Calculated properties

Compound	Space group	Method	Surface energy [J/m2]
MgCd$_7$O$_8$ (10$\bar{1}$2) surface	P$\bar{6}$m2	r2SCAN meta-GGA	0.88